{"compound": "Ni2Ti2SiGe", "space_group": "P2_1/m, monoclinic", "system": "at 8 GPa", "method": "HSE", "calculated band gap [eV]": 0.0}
{"compound": "AlCu2Pt", "space_group": "P4/mmm, tetragonal", "method": "GGA-PBEsol", "volume [Å³/atom]": 13}
{"compound": "CuPd7", "space_group": "Fmmm, orthorhombic", "method": "r²SCAN", "lowest optical phonon at the zone centre (negative if imaginary) [cm⁻¹]": 87.59}
{"compound": "CrAsSiO", "space_group": "Pmma", "method": "PBEsol+SOC", "magnetic moment [μB/atom]": 0.6}
{"compound": "HgLi2SiSe4", "space_group": "Aem2, orthorhombic", "method": "r²SCAN", "formation energy [eV/atom]": -0.8}
{"compound": "MgNb5O12", "space_group": "C2", "method": "r²SCAN", "volume [Å³/atom]": 16}
{"compound": "ZnWN2", "space_group": "P63mc", "system": "at 10 GPa", "method": "HSE", "calculated band gap [eV]": 0.5}
{"compound": "Pb3HfTi2O9", "space_group": "Pm", "method": "MACE-MPA-0 (machine-learned potential)", "remark": "without LO-TO splitting", "highest zone-center phonon [cm-1]": 808}
{"compound": "In3Al4As4Bi3", "space_group": "R3m, rhombohedral", "method": "SevenNet-0 (machine-learned potential)", "shear modulus (Hill average) [GPa]": 13.79, "Young's modulus (Hill average) [GPa]": 37.31, "elastic constant C11 [GPa]": 59.34, "elastic constant C12 [GPa]": 29.86, "elastic constant C13 [GPa]": 33.11, "elastic constant C33 [GPa]": 70.19}
{"compound": "SnHf2Se6", "space_group": "C2/m, monoclinic", "method": "DFT-LDA", "calculated band gap [eV]": 0.2}
{"compound": "TaNbAs2", "space_group": "Imm2", "system": "+2.4% biaxial strain in the (001) plane", "method": "r²SCAN", "longest distance from As to its first shell of neighbours [Å]": 2.666, "strain normal to the (001) plane [%]": -2.143}
{"compound": "HfZr3O8", "space_group": "Pmm2, orthorhombic", "method": "rev-vdW-DF2", "remark": "doubtful", "hole mass (harmonic mean over directions) [m_e]": 1.673}
{"compound": "VTaSi", "space_group": "P4/nmm, tetragonal", "method": "DFT-LDA", "remark": "doubtful: it includes the strain energy of another functional's geometry", "formation energy [eV/atom]": -0.6}
{"compound": "lead tetragermanate", "space_group": "C2, monoclinic", "system": "[100] axis strained uniaxially by +1.2%", "method": "r²SCAN", "remark": "doubtful", "electron effective mass [m_e]": 2.17}
{"compound": "RhTi2", "space_group": "I4/mmm, tetragonal", "system": "at 5 GPa", "method": "GGA-PBEsol", "volume [Å³/atom]": 15}
{"compound": "titanium monoboride", "space_group": "I4_1/amd, tetragonal", "method": "AM05", "remark": "doubtful: it includes the strain energy of another functional's geometry", "formation energy [eV/atom]": -0.9, "measured": "TiB (Pnma): formation enthalpy = -160.25 kJ/mol, or -0.83044 eV/atom (298 K)"}
{"compound": "GaB3N2P2", "system": "sheet", "method": "DFT-LDA", "remark": "doubtful", "ionization potential [eV]": 5.4}
{"compound": "Pt2SnWS8", "space_group": "C2/m, monoclinic", "method": "r²SCAN", "density of states within about 0.4 eV of the Fermi level [states/eV per atom]": 0.337}
{"compound": "SnPTe3", "space_group": "P21/m", "method": "TPSS", "reflectance at 589 nm [%]": 54.67, "refractive index at 589 nm": 3.764, "extinction coefficient at 589 nm": 3.244, "refractive index at 193 nm": 0.918, "extinction coefficient at 193 nm": 1.954}
{"compound": "Ru4Zr2TaGe2Si2", "space_group": "Immm, orthorhombic", "method": "PET-OMAD-S (machine-learned potential)", "lowest optical phonon at the zone centre (negative if imaginary) [cm⁻¹]": 84.45}
{"compound": "KHBr2", "space_group": "I4/mcm, tetragonal", "method": "HSE", "calculated smallest direct gap [eV]": 5.563, "hole mass (harmonic mean over directions) [m_e]": 1.093}
{"compound": "magnesium metagermanate", "space_group": "P4mm, tetragonal", "method": "SCAN", "remark": "doubtful: it includes the strain energy of another functional's geometry", "formation energy [eV/atom]": -2.1, "measured": "MgGeO3 (phase not stated): formation enthalpy = -1208.3 kJ/mol (298 K)"}
{"compound": "Pt5Cr", "space_group": "P4/mmm, tetragonal", "system": "+1% (001) biaxial strain", "method": "GGA-PBEsol", "lattice constant a [Å]": 2.734, "lattice constant c [Å]": 11.64, "density [g/cm³]": 19.61, "mean distance to the nearest neighbour [Å]": 2.669, "shortest distance from Pt to its first shell of neighbours [Å]": 2.605, "longest distance from Pt to its first shell of neighbours [Å]": 2.832}
{"compound": "cubic tungsten monocarbide", "method": "GGA-PBEsol", "density of states within about 0.2 eV of the Fermi level [states/eV per atom]": 0.518}